| Compound | Symmetry | Method | Result |
|---|---|---|---|
| Pd₃Cu₄ | R3̄m | DFT (r2SCAN) | shear modulus 33 GPa; Young's modulus 93 GPa |
| HfTaTeI7 | P2 | hybrid DFT (HSE06) | calculated band gap 0.6 eV |
| TiFe3 | Pm-3m | DFT (r2SCAN) | density 7.09 g/cm³; energy above competing phases 163 meV/atom; cohesive energy 4.67 eV/atom; states at Fermi level 0.97 per eV per atom |
| ordered Ge₀.₅Si₀.₅O₂ | P4̄2₁m | r²SCANh | magnetic moment 0.0 μB/atom |
| Rb₂KGaF₆ | Fm3̄m | DFT-LDA | density 4.14 g/cm³ |
| UTc₂Al | Fm3̄m | DFT (PBE) | volume 17 Å³/atom |
| Rb₂MnBr₄ | I4/mmm | r²SCAN+rVV10 | formation energy -1.7 eV/atom |
| Ti₂NiCu | Pmmn | DFT (PBE) | calculated band gap 0.0 eV |